Calculated properties

vertical WSi2N4/phosphorene heterostructure of monolayers by r2SCAN+rVV10 -> binding energy 19.3 meV/Å², spacing 3.44 Å, interface dipole -0.168 eV
vertical In2Se3-tet/PtS2 heterostructure of monolayers by r2SCAN+rVV10 -> binding energy 13.0 meV/Å², spacing 3.43 Å, interface dipole -0.0780 eV
vertical BiOCl/PdS2 heterostructure of monolayers by r2SCAN+rVV10 -> binding energy 12.8 meV/Å², spacing 3.18 Å, interface dipole -0.0558 eV
vertical WSTe/PtSTe heterostructure of monolayers by r2SCAN+rVV10 -> binding energy 16.3 meV/Å², spacing 4.00 Å, interface dipole -0.115 eV
vertical MgBr2/MoS2 heterostructure of monolayers by r2SCAN+rVV10 -> binding energy 12.4 meV/Å², spacing 3.58 Å, interface dipole -0.0826 eV
vertical PtTeSe/ZrNBr heterostructure of monolayers by r2SCAN+rVV10 -> binding energy 13.6 meV/Å², spacing 3.48 Å, interface dipole 0.138 eV
ZrSeS on SnSe by r2SCAN+rVV10 (remark: unreliable, as it has next to no gap) -> binding energy 18.5 meV/Å², spacing 3.21 Å, interface dipole 0.458 eV
vertical PtSeTe/WSe2 heterostructure of monolayers by r2SCAN+rVV10 -> binding energy 15.8 meV/Å², spacing 3.68 Å, interface dipole -0.0117 eV